First-principles data

r2SCAN ΔSCF on r2SCAN+rVV10 geometries gives an O atom (in C9H21O3Ti; bonded to C and Ti, and to Zn of the surface; one of 2 alike) of the adsorbed product of the step Ti(OiPr)4 → Ti(OiPr)3* + OiPr* on unfunctionalized (101̄0) face of ZnO in the wurtzite structure (surface coverage 0.75 nm⁻²) (remark: its lab check passed, but had no case like this; the product may have lower forms) an O 1s core ionization energy (relative to the vacuum level of the surface with no adsorbate, calibrated using one experimental peak) of 536.49 eV, an O 1s BE shift from the substrate signal of 1.02 eV, an initial-state O 1s chemical shift referenced to the substrate signal of 0.54 eV and a final-state relaxation term in BE(O 1s) − BE(substrate O 1s) of 0.48 eV.
optB86b-vdW on r2SCAN geometries gives vacancy-mediated gallium diffusion in cubic Ni₃Si (Pm3̄m) (replacing nickel, with a nickel-site vacancy as its partner) (remark: not checked against measurements) a solute–vacancy binding energy (positive = attractive) of 0.21 eV.
r2SCAN molecular dynamics gives one impact of a neutral 25 eV Ar atom on CH₃-passivated Si(111) surface with every top Si atom bonded to one CH₃ (incidence along the normal, b = 0.96 Å to H at height 2.3 Å above the top and b = 0.99 Å to H at height 2.3 Å above the top, aimed 0.1 Å from the highest Si atom, slab at 0 K, depths referenced to the host's highest atom, positive below, negative above) (remark: one trajectory, not a mean) a potential energy gained by the system at time 112.8 fs of 15.31 eV, a potential energy gained by the system at time 153.6 fs of 14.26 eV, a potential energy gained by the system at time 194.1 fs of 13.35 eV, a potential energy gained by the system at time 234.5 fs of 12.87 eV, a potential energy gained by the system at time 275.1 fs of 10.81 eV and a potential energy gained by the system at time 315.1 fs of 10.09 eV.
DD-PBE0 predicts that interstitial H in amorphous Sn-Zn oxide (Sn:Zn = 1:2) (remark: a learned potential made the glass; not checked against measurements; some of its traps are shallow in r2SCAN, and may ionise in a larger cell) has a standard deviation over sites of the Fermi level at which charge states +1 and -1 have equal formation energy of 0.26 eV, a spread (1σ) of the +1/-1 defect transition level over sites, once any downhill hop has occurred in each charge state of 0.24 eV and a standard deviation over sites of the (+1/-1) transition level (only hydride configurations counted for charge -1) of 0.26 eV.
r2SCAN+rVV10 predicts that the band of the antisymmetric C-H stretch of CH3 bonded to Si (4 modes per cell) at the reacting site after the step O-H* + SiMe3(NEt2) → O-SiMe2(NEt2)* + CH4 on SiO₂(101) (α-cristobalite, 4.9 single silanols/nm²) (supercell cross-section 1.6 nm²) (remark: not checked against measurements; the product may have lower forms) has a surface-normal component of the infrared intensity per cell of 11 km/mol.
BEEF-vdW on rescaled rev-vdW-DF2 geometries predicts that P absorbed interstitially just under the (110) surface of Mo (P in its lowest-energy position at 2.15–4.3 Å depth, 1.8 atoms nm⁻²) (remark: the same calculation in rev-vdW-DF2 missed its lab check on pure metals; in this small cell a structure with slid planes lies lower) has a formation energy of absorbed P from gas-phase PH₃ with 3/2 H₂(g) as by-product (negative means exothermic) of 3.84 eV and a ΔE relative to on-surface P of 6.18 eV.
RPBE gives DB_Si (Ge2O back-bond configuration) near the Si₀.₇₅Ge₀.₂₅(001)/SiO₂/HfO₂ interface (Si₀.₇₅Ge₀.₂₅ at the in-plane lattice constant of Si) (0.4 Å into the Si0.75Ge0.25 from interface 4, the lower (001) face of Si0.75Ge0.25 against SiO2, total charge 0, reaction: Si-H + H2S → Si-SH + H2) (remark: one path at one site in one model; not checked against measurements) an EIS − [E(neutral passivated site) + E(H₂S, gas)] of 0.42 eV and a transition-state energy relative to the isolated neutral passivated site and gas-phase H₂S of 1.85 eV.
r2SCAN on HSE06 geometries gives a nearest-neighbor Fe_Ga–Hᵢ pair in β-Ga₂O₃ (charge 0, spin 2, on the Ga site with 6 O at a mean 2.00 Å, about C1 symmetry, nucleus: Ga with 4 O at 1.81 to 1.86 Å, 3.38 Å from the atom with the most spin) a nuclear quadrupole coupling constant (NQCC) of gallium-69 of 16.5 MHz and a Voronoi atomic spin population ρ of 0.006 electrons.
LAK on r2SCAN geometries predicts that an O atom (bonded to 4 In; 3.24 Å from the defect) at an O vacancy (charge 0; the missing O was bonded to 4 In; nearest metals In at 1.7 Å, In at 2.0 Å, In at 2.5 Å, In at 2.9 Å and Zn at 3.7 Å) in non-crystalline In–Ga–Zn oxide with [In]:[Ga]:[Zn] = 10:1:1 (remark: such values missed their lab check; a learned potential made the glass) has a C_Q(¹⁷O) of 2.15 MHz.
r2SCAN with a full core hole predicts that an O atom (neighbours Zn at 1.92 Å (which has 4 O), Zn at 1.97 Å (4 O), Zn at 2.13 Å (4 O), In at 2.17 Å (6 O)) in amorphous InGaZnO₄ with a low mass density of 5.24 g cm⁻³ (defect-free quenched configuration #5, spectral broadening 1 eV, measured ZnO peak used as the energy calibration standard) (remark: not checked against measurements; a learned potential made the glass) has a σ_peak (O K-edge absorption, 1st of 2 peaks) of 1.19 Mb and a maximum cross-section σ_max of O K-edge absorption peak 2 of 2 of 0.50 Mb.
optB88-vdW//rev-vdW-DF2 predicts that the reaction SiH3CH3* → SiH2CH3* + H* on Ni-terminated δ-Ni2Si(100) (axes b < a < c) precovered with 5.7 Cl per nm² (1.05 nm² cell) (remark: the same calculation in rev-vdW-DF2 missed its lab check on clean surfaces' barriers; the layer rearranges into a higher form than its reference, and a lower one may exist; the saddle is mainly another motion than the bond's breaking) has a reverse reaction barrier with respect to separately adsorbed products of 0.56 eV.
r²SCAN predicts that an ordered alloy with Os on 1 of 16 Ru sites in Ru (P6₃/mmc) (charge-neutral Ru₁₅Os cell with P6̄m2 symmetry, under [0001] uniaxial tensile stress, remaining stresses zero) has a [21̄1̄0] lateral strain at a longitudinal tensile strain of 1% of -0.2 %, a [21̄1̄0] lateral strain at a longitudinal tensile strain of 2.5% of -0.5 %, a [21̄1̄0] lateral strain at a longitudinal tensile strain of 5% of -1.0 %, a [21̄1̄0] lateral strain at a longitudinal tensile strain of 7.5% of -1.3 %, a [21̄1̄0] lateral strain at a longitudinal tensile strain of 8.8% of -1.5 % and a [21̄1̄0] lateral strain at a longitudinal tensile strain of 10% of -1.7 %.
HSE06 gives C on O's site in monoclinic ZrO2 (P21/c) (on the O site with 3 Zr neighbours at a mean 2.09 Å, net spin 2 μB at charge +2 and 1 μB at charge +1, in a metastable form at charge +2) (remark: one charge is never the lowest (negative U)) a (2+/+) defect level above the top of the valence band of 2.76 eV and a (2+/+) defect level below the bottom of the conduction band of 2.53 eV.
HSE06 gives a Gd_Ga center in monoclinic ordered Ga₀.₁₂₅Al₀.₈₇₅N (Cm) (atomically ordered alloy) (remark: the host's gap may be too narrow; 4f levels left out) a (+/0) defect level above the top of the valence band of 0.24 eV and a (+/0) defect level below the bottom of the conduction band of 4.98 eV.
HISS + one-dimensional multiphonon theory with HSE06 coupling gives Si on Hf's site next to interstitial H in monoclinic HfO2 (P21/c) (net spin 1 μB at charge 0 and 0 μB at charge -1) (remark: one charge is never the lowest (negative U); one vibration describes it poorly; such values missed their lab check badly, and real capture can be far faster) an electron-capture cross section of the 0 charge state at room temperature, direct multiphonon process of 3.3e-16 cm².
r2SCAN ΔSCF on r2SCAN+rVV10 geometries predicts that a C atom (in C2H6Ga; bonded to 3 H and Ga; one of 2 alike) of the adsorbed product of the step Ge-H* + GaMe3 → Ge-GaMe2* + CH4 on Ge(100)-(2×1), with one H on each dimer atom (coverage 0.78 per nm²) (remark: its lab check passed, but had no case like this; the product may have lower forms) has a C 1s core ionization energy (relative to the vacuum level of the surface with no adsorbate, calibrated using one experimental peak) of 288.40 eV.
r²SCAN gives Sn-decorated Σ11 (113)[11̄0] STGB of FCC Rh (dopant on Rh site, 1.19 dopant atoms/nm²) a closest Sn-Rh approach of 2.73 Å, a Bader charge qB of the Sn impurity of 0.86 e and an additional expansion perpendicular to the boundary plane vs. the clean boundary of 0.04 Å.
r²SCAN gives an O vacancy near the interface of SiO2 on Si0.5Ge0.5(001) strained to Si (2.0 Å into the amorphous SiO2 from interface 1, total charge +1, reaction: among the atoms of Si-H-Si, a step that breaks Si-H and forms Si-Si and O-H) (remark: one path at one site in one model; the products have a lower arrangement; not checked against measurements) a ΔE_rxn of 1.08 eV.
r2SCAN ΔSCF gives a Ga atom (neighbours O at 1.85, 1.85 and 1.89 Å; H at 1.55 Å; nearest metal Ga at 3.00 Å; 1.55 Å from the defect) at interstitial H (charge -1; as H on metal; nearest metals Ga at 1.5 Å, In at 2.7 Å, Ga at 2.8 Å, Ga at 3.5 Å and Ga at 3.6 Å) in amorphous InGaO_x (In/Ga = 1/2) (remark: not checked against measurements; a learned potential made the glass; usually not the lowest form at this charge; includes a lasting rearrangement of the glass; without the cell's charged background, about 0.2 eV higher per unit of positive charge) a XPS chemical shift ΔEb of the Ga 2p level relative to its mean in the defect-free film of -0.44 eV.
r²SCAN gives a nearest-neighbor Zr_Al–Zr_Al pair in AlN (most stable geometry for each charge state) (remark: not checked against measurements) a lowest principal value of the force dipole tensor at defect charge q = -1, Fermi level at the top of the valence band (positive when it dilates the crystal) of 6.2 eV, a middle principal elastic dipole moment at charge -1, Fermi level at VBM (sign convention: positive expands the crystal) of 34.5 eV and a largest elastic dipole eigenvalue at charge -1, Fermi energy at the valence-band maximum (positive if the lattice expands) of 38.7 eV.
PBEsol on r2SCAN geometries predicts that La migration by the vacancy mechanism in RuTi (Pm-3m) (on Ti's site, paired with a vacancy of Ti) (remark: the same calculation in r2SCAN missed its lab check; an upper bound) has a diffusion activation energy at constant vacancy concentration of 2.17 eV.
HSE06 predicts that K on Nb's site in ferroelectric LiNbO3 (R3c) (with the pure elements as reservoirs) (remark: a hybrid suits this metal reservoir poorly; not checked against measurements) has a midgap formation energy of 10.12 eV, a q minimizing the formation energy E_f(q) at EF = Eg/2 above the VBM of -4 e, an E_form at the VBM (q = +4) of 4.94 eV, an E_form at the VBM (q = +2) of 7.87 eV, an E_form at the VBM (q = 0) of 11.57 eV and an E_form at the VBM (q = -2) of 15.76 eV.
r2SCAN with semicore states predicts that an O atom (bonded to 1 In, 1 Ga and 2 Zn at 1.87 to 2.34 Å) in non-crystalline In–Ga–Zn oxide with [In]:[Ga]:[Zn] = 2:1:3 (undefected host, quenched structure no. 7) (remark: such values missed their lab check; a learned potential made the glass) has a C_Q(¹⁷O) of -1.39 MHz.
r2SCAN+rVV10 predicts that monoclinic ZrO₂, space group P21/c, with Sc on 6.25% and W on 3.12% of cation sites (fully relaxed, single Zr₂₉Sc₂WO₆₄ SQS) has an effective number of nearest neighbors of O of 3.4 and an average bond length lav of O of 2.132 Å.
optB88-vdW//rev-vdW-DF2 gives the reaction H2* + F* → HF* + H* on Ru/Si-terminated CsCl-type RuSi(110) precovered with 15.4 F per nm² (cell cross-section 0.97 nm^2) (remark: not checked against measurements; the surface itself rearranges; the layer rearranges into a lower form than its reference; an adsorbed state may be short-lived; the layer has a lower arrangement that the search missed; the search may have missed a lower arrangement of the layer; may include a further rebuilding of the surface; the layer is metastable) a ΔE of reaction with adsorbates at infinite separation of -0.68 eV.
r2SCAN+rVV10 predicts that a Ptᵢ center in CdI2-type HfS₂ (remark: this charge state isn't settled) has a Bader charge on Pt for defect charge state q = +2 of 0.36 e.
optB86b-vdW on r2SCAN geometries gives vacancy-mediated tantalum diffusion in hexagonal Ti₃SiC₂ (P6₃/mmc) (starting from an Ta_Si–V_Si pair, whose minimum-energy arrangement puts Ta on the Ti sublattice) (remark: not checked against measurements; the host rearranges differently round the pair and the lone vacancy) a solute–vacancy binding energy (positive = attractive) of 0.02 eV.
PBEsol on HSE06 geometries gives an N vacancy with added 2 H (charge +3; 0.3 Å into the amorphous SiO2 from the interface; nearest its centre are O at 1.5 Å, Ga at 2.0 Å and H at 2.0 Å) in a stack of SiO₂ on (11̄00) GaN (remark: atoms' shifts narrowly missed their lab check; one small model of the interface; atoms move off their sites; the passivant doesn't stay bonded at the defect; a lower structure may be missing) a defect-induced O 1s core-level binding-energy shift without final-state effects, for an individual atom 1.5 Å from the defect centre of 1.91 eV, a defect-induced Ga 2p core-level binding-energy shift without final-state effects, for an individual atom 2.0 Å from the defect centre of 1.97 eV, a defect-induced N 1s core-level binding-energy shift without final-state effects, for an individual atom 2.5 Å from the defect centre of 1.44 eV, a defect-induced Ga 2p core-level binding-energy shift without final-state effects, for an individual atom 2.6 Å from the defect centre of 1.56 eV, a defect-induced O 1s core-level binding-energy shift without final-state effects, for an individual atom 2.7 Å from the defect centre of 3.76 eV and a defect-induced Si 2p core-level binding-energy shift without final-state effects, for an individual atom 2.7 Å from the defect centre of 1.42 eV.
r2SCAN+rVV10 predicts that a shorted capacitor of wurtzite Al0.67Sc0.33N (0001) between Co(0001) electrodes (8 cation planes thick, ordered alloy with zigzag chains of the rarer cation, hcp Co strained to fit the film, abrupt single-domain model) (remark: this method missed its lab check; an electrode reconstructed; includes any change in the interface's bonding) has a change in electron Schottky barrier height on polarization reversal (P away from minus toward the electrode) of -0.12 eV and an effective screening length of the metal–ferroelectric interface of -0.005 Å.
r²SCAN gives C on O's site next to F on O's site in α-Al2O3 (R-3c) (charge -3) (remark: such values missed their lab check, which had only other elements) an initial-state chemical shift of the aluminum 2p binding energy for one atom 3.6 Å from the centre of the defect, referenced to the perfect lattice of -1.52 eV.
PBEsol on r2SCAN geometries predicts that vacancy-mediated copper diffusion in cubic IrAl (Pm3̄m) (replacing iridium, with an iridium-site vacancy as its partner) (remark: the same calculation in r2SCAN missed its lab check; may not be converged with the cell's size; an upper bound) has a diffusion activation energy at constant vacancy concentration of 4.57 eV.
DD-r2SCAN gives a nearest-neighbor Ca_Y–N_O pair in cubic Y₂O₃ (Ia3̄) (most stable geometry for each charge state) (remark: the supercell may bias an open shell's anisotropy; not checked against measurements) a lowest principal value of the force dipole tensor at defect charge q = +2, Fermi level at the top of the valence band (positive when it dilates the crystal) of 3.1 eV, a middle principal elastic dipole moment at charge +2, Fermi level at VBM (sign convention: positive expands the crystal) of 9.6 eV and a largest elastic dipole eigenvalue at charge +2, Fermi energy at the valence-band maximum (positive if the lattice expands) of 11.8 eV.